Simulation summary

amorphous In-Ga oxide (In:Ga = 1:1), Ga atom (neighbours O at 1.85, 1.85 and 1.92 Å; H at 1.54 Å; nearest metal In at 3.04 Å; 1.54 Å from the defect) at interstitial H (charge -1; as H on metal; nearest metals Ga at 1.5 Å, Ga at 2.6 Å, Ga at 2.9 Å, In at 2.9 Å and Ga at 3.0 Å)
functional: HSE06 ΔSCF on r2SCAN geometries
remark: not checked against measurements; a learned potential made the glass; usually not the lowest form at this charge; includes a lasting rearrangement of the glass; without the cell's charged background, about 0.2 eV higher per unit of positive charge
Ga 2p chemical shift in binding energy, referenced to the average of all Ga sites in the defect-free film: -0.45 eV

aqueous germanium–hydrogen bond oxidation in the GeH(SiH3)2–H cluster model of SiGe with HO2⁻ as the oxidizing agent, one-step oxidation, [etchant] = 1 M, 3 extra explicit H2O
functional: ωB97M-V/C-PCM//B3LYP-D4
remark: this method missed its lab check; the change with temperature is unreliable; probably too high, as this functional overestimates saddles with a long O-O bond; ωB97M-V's barriers for Ge and SiGe are far above those from measured etch rates
log10 k (Eyring, per bond, k in s⁻¹, 80 °C, 1 M etchant): -9.4